First-principles data

amorphous Al$_2$O$_3$ with 7.2 OH/nm², reaction CF3COOH → O2CCF3* + H*, 1.11 nm² cell | r²SCAN+rVV10 (remark: one patch of a glass that a learned potential made; other bonds change too; the slab has a lower form) | Bader charge of the reacting Al atom at the transition state 2.60 e | Bader charge of the reacting H atom at the transition state 0.65 e
gaseous HfCl2I, name: dichloroiodohafnium | binary-encounter-Bethe (BEB) theory on Hartree-Fock orbitals with an ωB97M-V threshold (remark: not checked against measurements; Hartree-Fock's electronic state may differ from DFT's) | maximum total EI cross section 15.1 Å² | electron energy at the peak of the ionisation cross section 64 eV
Ru (0001), bare, reaction HfCp(NMe2)3 → Hf(C5H5)(NMe2)2* + NMe2* (HfCp(NMe2)3 = (cyclopentadienyl)tris(dimethylamido)hafnium) at a full inhibitor layer of 1,3-dimethylimidazol-2-ylidene (bound by IMe → C5H7N2* + ½ H2; 3.8 per nm²), less one molecule per cell,, 1.57 nm² cell | r²SCAN+rVV10 (remark: not checked against measurements; a product has no bond to the surface, and might desorb) | reaction energy to the adsorbed products, relative to the separated reactants 0.69 eV
freestanding Hf$_{0.5}$Zr$_{0.5}$O$_2$ membrane with ($\bar{1}$11) faces and 6 cation layers, derived from the monoclinic P21/c polymorph, Hf and Zr in alternate planes, bare, doped with 2 Y for Hf and 1 O vacancy per 44 Å² cell, dopants in the outermost cation layer | PBEsol on r²SCAN+rVV10 geometries (remark: the same calculation in r2SCAN+rVV10 missed its lab check) | energy of segregation from the film centre (negative if exothermic) -1.032 eV per Y
rutile SnO$_2$, N$_{O}$–F$_{O}$ center, in its lowest form at each charge | DD-r²SCAN (remark: the supercell may bias an open shell's anisotropy; not checked against measurements) | lowest diagonal component of the elastic dipole tensor in its principal axes, for charge state +1 and a Fermi level at the valence band edge (positive if it swells the crystal) -2.4 eV | elastic dipole P$_{mid}$ (intermediate eigenvalue, positive for outward expansion of the crystal), charge +1, E$_F$ = VBM 7.0 eV | largest principal elastic dipole component, q = +1, Fermi level referenced to and set at the VBM (positive sign for lattice dilation) 11.4 eV
(Mg, Hf)-codoped w-AlN with Mg on 8.33% and Hf on 8.33% of cation sites, (0001) film at +3% biaxial strain, one quasi-random Al40Mg4Hf4N48 cell, single domain | r2SCAN meta-GGA (remark: not checked against measurements) | elastic stiffness coefficient c11 (Voigt notation) 312 GPa | elastic stiffness coefficient c12 (Voigt notation) 104 GPa | elastic stiffness coefficient c13 (Voigt notation) 111 GPa | elastic stiffness coefficient c33 (Voigt notation) 217 GPa | elastic stiffness coefficient c44 (Voigt notation) 124 GPa
pristine W(110) compared with an amorphous Si$_3$N$_4$ surface carrying 4.3 NH$_2$ and 4.3 NH groups per nm², initial uptake of methoxo(methyl)bis(methylcyclopentadienyl)hafnium after the inhibitor trimethoxy(propyl)silane (100 Pa; a layer with a one-molecule gap in each cell wherever it stays), precursor at 10 Pa | transition-state theory on rev-vdW-DF2//r²SCAN+rVV10 (no better than guessing on published processes) (remark: this method missed its lab check on sticking probabilities; first steps on ideal surfaces, not a film's selectivity; one patch of a glass that a learned potential made; the limits are for a further step that takes 1 s or no time; the slab has a lower form; this approach missed its lab check on selectivity) | lower limit of log10 of the uptake-rate ratio W(110)/Si$_3$N$_4$ at 150 °C 4.4 | maximum log10 ratio of uptake rates, W(110) over Si$_3$N$_4$, at 150 °C (upper bound) 10.3
aqueous acid attack by H$_3$O⁺ on cluster-modeled GaP (Ga(OH)$_2$(H$_2$O)-PH$_2$) with hydrolytic Ga-P bond rupture, 3 further explicit waters, etchant at 1 mol/L, hydrolysis | ωB97M-V/C-PCM//B3LYP-D4 (remark: this method missed its lab check; includes the metal's uptake of water; the metal may hold too few waters) | ΔG(separated reactants → reactant complex) at 25 °C -21.5 kJ mol⁻¹ | G(TS1) − G(separated reactants) for H transfer at 25 °C 44.6 kJ mol⁻¹ | Gibbs energy of the reaction intermediate referenced to the infinitely separated reactants (bond still intact, nothing newly coordinated to the metal except water, 25 °C) 1.3 kJ mol⁻¹ | G(product complex) − G(separated reactants) at 25 °C -15.8 kJ mol⁻¹
interstitial H near the Al$_2$O$_3$/GaN(0001) interface, 0.8 Å into the GaN from interface 2, the N face, (000-1), of GaN against Al2O3, bonded to 1 N at charge +1, bonded to 3 Al at charge -1 | HSE06 hybrid DFT (remark: one site in one model) | net spin moment, q = +1 0.00 μB | distance from the H atom to its nearest bonded neighbor, N, in the +1 charge state 1 Å | atomic charge of H in the intrinsic atomic orbital basis, charge state +1 0.25 e
Ni adatom on freestanding 1T-PtSe$_2$ (monolayer) with an isolated Pt vacancy, at its deepest site | r²SCAN+rVV10 (remark: a much deeper state that heals the lattice may be missing; a lower state that displaces an atom of the sheet isn't counted) | h above the central plane of the sheet 0.29 Å | Bader charge on the Ni atom 0.48 e | m$_{Hirshfeld}$(Ni) 0.00 μB | total spin moment M$_{tot}$ 0 μB | shortest Ni-Se distance 2.32 Å
vapor-phase conversion of RhCl(PF3)2 and SiH3 into Rh(PF3)2 and SiH3Cl by an abstraction mechanism | ωB97X-D3(BJ) | transition-state entropy at 298 K and 1 bar (relative to the separated reactants, doublet path) -148.0 J/(mol K) | zero-point contribution to the transition-state enthalpy (relative to the separated reactants, doublet path) 8.0 kJ/mol
one Ir adatom on Si(111):Cl (one Cl on each surface Si) | r²SCAN+rVV10 (remark: it lies within the top layers, so is no ordinary adatom; may depend on the cell and k-mesh) | shortest distance to an Si atom at the most stable adsorption site 2.35 Å | adatom z coordinate at its ground-state site, with the clean surface's topmost atom at z = 0 -2.50 Å | abs(μ$_{spin}$) on the adatom (Hirshfeld, lowest site) 0.11 μB